Simulation summary

La-Mg-Ag compound LaMg5Ag2 (space group Immm)
functional: r²SCAN
interband ε_2 at 0.5 eV: 83
interband ε_2 at 0.75 eV: 50
interband ε_2 at 1 eV: 28
interband ε_2 at 1.25 eV: 26
interband ε_2 at 1.5 eV: 22
interband ε_2 at 2 eV: 11

Ti-Nb-Co compound Ti6NbCo5 (space group Immm)
functional: r²SCAN
volume per atom: 14 Å³/atom

Gd2OSeF2 (space group P63/m)
functional: r²SCAN
magnetization M: 0.0 μB per atom

Sr-Au-In compound Sr4AuIn (space group Pnma)
functional: r²SCAN
calculated electronic band gap: 0.0 eV

Sc3Ga2Ge3 (scandium gallium germanide) (space group I4cm)
functional: r²SCAN
Ga–Ge nearest-neighbor distance: 2.58 Å
Sc–Ge nearest-neighbor distance: 2.59 Å

V-Cr-Ru compound V5CrRu6 (space group Cmmm)
functional: r²SCAN
volume per atom: 13 Å³/atom

CsRb2HgF6 (space group P21/c)
functional: r²SCAN
magnetization M: 0.0 μB per atom

C14H12ClNO (space group Pc)
functional: r²SCAN+rVV10
N quadrupolar coupling constant C_Q (absolute value): 3.65 MHz
highest nuclear quadrupole resonance frequency of nitrogen: 2.80 MHz
V_zz(Cl): 34.8 ×10²¹ V/m²
quadrupole asymmetry parameter for chlorine: 0.09
Cl quadrupolar coupling constant C_Q (absolute value): 68.8 MHz
highest nuclear quadrupole resonance frequency of chlorine: 34.5 MHz